Simulation summary

| Formula | Symmetry | Theory | Result |
|---|---|---|---|
| Zn$_{5}$In$_{2}$Sn$_{5}$N$_{12}$ | Cm | r2SCAN+rVV10 | shear modulus of elasticity 64 GPa; Young's modulus of elasticity 167 GPa |
| orthorhombic lanthanum scandium oxide | Pnma | PBEsol | shear modulus of elasticity 83 GPa; Young's modulus of elasticity 215 GPa |
| Ba$_{2}$RhH$_{6}$(114) | I4/mmm | r2SCAN | surface energy 0.6 J/m^2 |
| cubic double perovskite Ba$_{2}$YBiO$_{6}$ | - | r2SCAN | mass per unit volume 6.97 g/cm³; ΔE vs. competing phases 7 meV per atom; crystal binding energy relative to isolated atoms 5.42 eV/atom |
| Ca3CdO4 | Pm-3m | HSE06 | magnetic moment per atom 0.0 μB/atom |
| CrAsO$_{4}$ (chromic arsenate) | Pnma | HSE06 | calculated band-gap energy 4.2 eV |
| Ba2YAgO3Te | P-421m | r2SCAN | electronic part of the relative permittivity (ε$_{el}$) 5.28; lowest optical phonon frequency at Γ 30 cm⁻¹; maximum zone-center phonon frequency with LO-TO splitting 622 cm⁻¹ |
| CdSiSb2 | I-42d | HSE06 | volume per atom 30 Å^3/atom |